Calculated properties

At the ωB97M-V//PBE0-D3(BJ) level, the gas-phase reaction In(NEt2)3 → InH(NEt2)2 + EtN=CHMe (remark: not checked against measurements) shows a HTS − H_reactants at 298 K, single step of 144.2 kJ/mol, a one-step Gibbs energy of the transition state relative to the reactants at 298 K and 1 bar of 147 kJ/mol, a one-step Gibbs energy of the transition state relative to the reactants at 500 K and 1 bar of 148 kJ/mol and a one-step Gibbs energy of the transition state relative to the reactants at 700 K and 1 bar of 149 kJ/mol.
At the PW6B95-D3(BJ)//ωB97X-D3(BJ) level, the gas-phase reaction Al(CH3)2Cl + HI → Al(CH3)2I + HCl (remark: the same calculation in ωB97M-V missed its lab check on activation energies; the saddle lies below the separated products) shows a 298 K activation enthalpy for the singlet channel measured from the separated-reactant asymptote of -8.4 kJ/mol.